{"compound": "CHC* + O* → C2* + OH* step on the (0001) surface of Ru", "method": "RPBE//rev-vdW-DF2", "remark": "not checked against measurements", "reaction energy (each species adsorbed separately) [eV]": 1.22}